clean (111) surface of platinum, reaction Ru(tmm)(CO)3 → C7H5O3Ru* + H* (by C-H scission; Ru(tmm)(CO)3 = tricarbonyl(trimethylenemethane)ruthenium) at a full inhibitor layer of trimethoxy(propyl)silane (bound by Si(nPr)(OMe)3 → SiC6H15O3* + ½ H2; 1.8 per nm²), 1.67 nm² cell by r2SCAN+rVV10 (remark: an unconfirmed saddle) → Bader charge of the reacting Pt atom at the transition state 0.12 e, Bader charge of the reacting C atom at the transition state -0.15 e, Bader charge of the reacting H atom at the transition state 0.07 e
α-cristobalite SiO2(101) with 2.4 OSiMe3 and 2.4 OH per nm², intact adsorbed HfBr4, coverage 0.61 per nm² by r2SCAN on r2SCAN+rVV10 geometries (remark: one of several forms of this termination) → shift of the vacuum level by the adsorbate (relative to the adsorbate-free surface) 0.49 eV